According to r2SCAN+rVV10, layered hexagonal (held flat) Al0.75Sc0.25N with B on 8.33% of the cation sites (clamped to the wurtzite phase's (0001) plane at +1% biaxial strain, one quasi-random Al32Sc12B4N48 cell) has a volume per cation site of 20.44 Å³, a c/a ratio of 1.390 and a mean in-plane stress (positive if tensile) of -9.4 GPa.

At the r2SCAN+rVV10 level, Ba-doped polar orthorhombic HfO2 (Pca2₁) with Ba on 3.12% of cation sites and charge-compensating vacancies on 1.56% of O sites ((111) film, in-plane biaxial strain +3%, a single quasi-random Hf31BaO63 configuration) shows a volume per cation site of 34.60 Å³, a mean polar displacement of the anions from their fluorite sites of 0.247 Å and a mean in-plane stress (positive if tensile) of 8.5 GPa.

At the r2SCAN+rVV10 level, wurtzite-type Al0.67Sc0.33N with gallium substituted on 16.7% of the cation sites ((0001) thin film, in-plane biaxial strain 0%, one Al24Sc16Ga8N48 quasirandom supercell, homogeneous ferroelectric switching along the path through the planar h-BN-like configuration) shows a volume per cation site (at the transition state) of 21.17 Å³, a c/a ratio (at the transition state) of 1.398 and a theoretical band gap (at the transition state) of 1.9 eV.

According to r2SCAN+rVV10, Mg-doped monoclinic HfO2 (P21/c) with Mg on 3.12% of cation sites and charge-compensating vacancies on 1.56% of O sites (0% biaxial strain relative to the polar phase's (111) plane, lowest-energy orientation for this phase, one Hf31MgO63 SQS cell) (remark: the monoclinic phase is strongly distorted) has a volume per cation site of 34.83 Å³ and a mean in-plane stress (positive if tensile) of 2.9 GPa.

At the r2SCAN+rVV10 level, wurtzite-type AlN with dysprosium substituted on 33.3% of the cation sites (cell relaxed to zero stress, single Al32Dy16N48 SQS, all units switched together via the layered hexagonal phase) (remark: 4f levels left out) shows a volume per cation site (at the transition state) of 24.56 Å³, a c/a ratio (at the transition state) of 1.304 and a theoretical band gap (at the transition state) of 1.7 eV.

At the r2SCAN+rVV10 level, wurtzite-type Ga0.75Sc0.25N with aluminum substituted on 50% of the cation sites (unstressed, one Al24Sc12Ga12N48 SQS, +P to −P along the lowest unconstrained path located, 48 f.u. switched) shows a volume per cation site (at the transition state) of 23.24 Å³, a c/a ratio (at the transition state) of 1.553 and a theoretical band gap (at the transition state) of 3.3 eV.

According to r2SCAN+rVV10, zinc blende Al0.75Sc0.25N with B on 4.17% of the cation sites (stress-free, one quasi-random Al34Sc12B2N48 cell) has a volume per cation site of 22.18 Å³.

According to r2SCAN+rVV10, tetragonal (P42/nmc) HfO2 with Sm on 6.25% of the cation sites and compensating vacancies on 1.56% of the O sites (stress-free, one quasi-random Hf30Sm2O63 cell) (remark: the tetragonal cell is distorted, and is tetragonal only on average) has a volume per cation site of 33.34 Å³.

At the r2SCAN+rVV10 level, AlN, layered hexagonal, buckling suppressed by constraint, cation-site dopants Ca (8.33%) and Ge (8.33%) (stress-free, Al40Ca4Ge4N48 SQS supercell, one configuration) shows a volume per cation site of 20.54 Å³ and a c/a ratio of 1.260.

According to r2SCAN+rVV10, GaN, layered hexagonal, buckling suppressed by constraint, cation-site dopants Mg (16.7%) and Hf (16.7%) (stress-free, Ga32Mg8Hf8N48 SQS supercell, one configuration) has a volume per cation site of 23.26 Å³ and a c/a ratio of 1.334.

According to r2SCAN+rVV10, Ni-doped polar orthorhombic HfO2 (Pca2₁) with Ni on 9.38% of cation sites and charge-compensating vacancies on 4.69% of O sites (stress-free, Hf29Ni3O61 SQS supercell, one configuration) has a volume per cation site of 32.83 Å³, a mean polar displacement of the anions from their fluorite sites of 0.240 Å and a net spin moment of the cell (from a start with parallel spins) of 6 μB.

According to r2SCAN+rVV10, Sr-doped polar orthorhombic Hf0.5Zr0.5O2 (Pca2₁) with Sr on 3.12% of cation sites and charge-compensating vacancies on 1.56% of O sites ((111) film, in-plane biaxial strain +3%, a single quasi-random Zr16Hf15SrO63 configuration) has a volume per cation site of 34.88 Å³, a mean polar displacement of the anions from their fluorite sites of 0.238 Å and a mean in-plane stress (positive if tensile) of 8.3 GPa.

At the r2SCAN+rVV10 level, wurtzite-type ZnO with magnesium substituted on 16.7% of the cation sites ((0001) film under -2% biaxial strain, one quasirandom Zn40Mg8O48 supercell, lowest of the unconstrained polarization-reversal paths found, 48 f.u. reversed) shows a volume per cation site (at the transition state) of 23.51 Å³, a c/a ratio (at the transition state) of 1.709 and a theoretical band gap (at the transition state) of 1.6 eV.

According to r2SCAN+rVV10, wurtzite AlN with Ca on 8.33% of the cation sites and Si on 8.33% of the cation sites ((0001) film at +1% biaxial strain, one quasi-random Al40Ca4Si4N48 cell) has a volume per cation site of 21.79 Å³, a c/a ratio of 1.576, a mean internal parameter u of 0.3846 and a mean in-plane stress (positive if tensile) of 4.0 GPa.

At the r2SCAN+rVV10 level, wurtzite-type Al0.75Sc0.25N with yttrium substituted on 2.08% of the cation sites (cell relaxed to zero stress, single Al35Sc12YN48 SQS, all units switched together via the layered hexagonal phase) shows a volume per cation site (at the transition state) of 21.66 Å³, a c/a ratio (at the transition state) of 1.289 and a theoretical band gap (at the transition state) of 2.3 eV.

At the r2SCAN+rVV10 level, polar orthorhombic (Pca21) HfO2 with Eu on 12.5% of the cation sites and compensating vacancies on 3.12% of the O sites (stress-free, one quasi-random Hf28Eu4O62 cell) shows a volume per cation site of 34.14 Å³ and a mean polar displacement of the anions from their fluorite sites of 0.245 Å.

At the r2SCAN+rVV10 level, P42/nmc-phase Hf0.5Zr0.5O2 whose cation sites are 3.12% Ba and whose O sites are 1.56% vacant, the vacancies compensating the dopant (-3% biaxial strain relative to the polar phase's (001) plane, lowest-energy orientation for this phase, one Zr16Hf15BaO63 SQS cell) (remark: the tetragonal cell is distorted, and is tetragonal only on average) shows a volume per cation site of 33.04 Å³ and a mean in-plane stress (positive if tensile) of -10.3 GPa.

At the r2SCAN+rVV10 level, P42/nmc-phase Hf0.5Zr0.5O2 whose cation sites are 6.25% Er and whose O sites are 1.56% vacant, the vacancies compensating the dopant (stress-free, Hf15Zr15Er2O63 SQS supercell, one configuration) shows a volume per cation site of 33.36 Å³.

According to r2SCAN+rVV10, wurtzite-type AlN with erbium substituted on 8.33% of the cation sites (unstressed, one Al44Er4N48 SQS, +P to −P along the lowest unconstrained path located, 48 f.u. switched) (remark: 4f levels left out) has a volume per cation site (at the transition state) of 22.11 Å³, a c/a ratio (at the transition state) of 1.598 and a theoretical band gap (at the transition state) of 3.9 eV.

According to r2SCAN+rVV10, HfO2:Ce (Pca2₁, Ce on 12.5% of cation sites) ((001) film, in-plane biaxial strain +2%, a single quasi-random Hf28Ce4O64 configuration) has a volume per cation site of 35.08 Å³, a mean polar displacement of the anions from their fluorite sites of 0.249 Å and a mean in-plane stress (positive if tensile) of 8.0 GPa.

At the r2SCAN+rVV10 level, magnesium and silicon co-doped AlN, rocksalt phase, at 12.5% and 12.5% of the cation sites, respectively (stress-free, Al36Mg6Si6N48 SQS supercell, one configuration) shows a volume per cation site of 16.53 Å³.

According to r2SCAN+rVV10, w-AlN ((0001) film, +1% biaxial strain, lowest-barrier unconstrained switching path found, 48 f.u.) has a volume per cation site (at the transition state) of 21.30 Å³, a c/a ratio (at the transition state) of 1.597 and a theoretical band gap (at the transition state) of 4.3 eV.

At the r2SCAN+rVV10 level, rock salt ZnO (unstrained) shows a volume per cation site of 19.24 Å³.

At the r2SCAN+rVV10 level, Sc-doped polar orthorhombic Hf0.5Zr0.5O2 (Pca2₁) with Sc on 12.5% of cation sites and charge-compensating vacancies on 3.12% of O sites ((111) film, in-plane biaxial strain +2%, a single quasi-random Hf14Zr14Sc4O62 configuration) (remark: the polar phase is strongly distorted) shows a volume per cation site of 34.13 Å³, a mean polar displacement of the anions from their fluorite sites of 0.185 Å and a mean in-plane stress (positive if tensile) of 5.7 GPa.